First-principles data

bcc Mg was studied in r2SCAN, where its imaginary dielectric function ε_2 (interband only) at 3 eV equals 1.9 and its imaginary dielectric function ε_2 (interband only) at 5 eV equals 0.38.
Within r2SCAN, ScSnO2 in R-3m is found to have an imaginary dielectric function ε_2 (interband only) at 3 eV of 0.90 and an imaginary dielectric function ε_2 (interband only) at 5 eV of 3.7.
Within r2SCAN, CoPd₄Pt₅ in P4/mmm, no. 123 is found to have an imaginary dielectric function ε_2 (interband only) at 0.5 eV of 129, an imaginary dielectric function ε_2 (interband only) at 0.75 eV of 74, an imaginary dielectric function ε_2 (interband only) at 1 eV of 51, an imaginary dielectric function ε_2 (interband only) at 1.25 eV of 38, an imaginary dielectric function ε_2 (interband only) at 1.5 eV of 31 and an imaginary dielectric function ε_2 (interband only) at 2 eV of 20.
Within r2SCAN, NiAgBi₂ in P3̄m1, no. 164 is found to have an imaginary dielectric function ε_2 (interband only) at 0.5 eV of 36, an imaginary dielectric function ε_2 (interband only) at 0.75 eV of 49, an imaginary dielectric function ε_2 (interband only) at 1 eV of 49, an imaginary dielectric function ε_2 (interband only) at 1.25 eV of 47, an imaginary dielectric function ε_2 (interband only) at 1.5 eV of 34 and an imaginary dielectric function ε_2 (interband only) at 2 eV of 22.